Calculated properties

Compound; Symmetry; Theory; Result
MgHgGe₂As₄; No. 82; DFT-r2SCAN; lowest zone-center optical phonon frequency (negative if imaginary) 42.08 cm^-1
RuMo₃C₂N₂; No. 164; MACE-MPA-0 (machine-learned potential); mean atomic volume 10.0 Å^3/atom